- a single Al adatom at an A step (with a square microfacet), with Mn in every second site of its edge, of Al(111): DFT-PBEsol (remark: the same calculation in r2SCAN+rVV10 missed its lab check on barriers; the added element's arrangement is assumed) hopping barrier for interlayer transport down the step, measured from the upper-edge site 0.001 eV, descent saddle-point energy for the exchange mechanism, relative to the upper-edge adsorption site 0.001 eV
- single Ru adatom at a B step of stepped Ru(0001) (triangular microfacet, every third step-edge site being Mn): RPBE (remark: the same calculation in r2SCAN+rVV10 missed its lab check on barriers; the saddle is unconfirmed; functionals disagree on its spin; the added element's arrangement is assumed) hopping barrier for interlayer transport down the step, measured from the upper-edge site 0.701 eV, saddle-point energy for hopping down the step relative to the terrace-diffusion saddle point 0.182 eV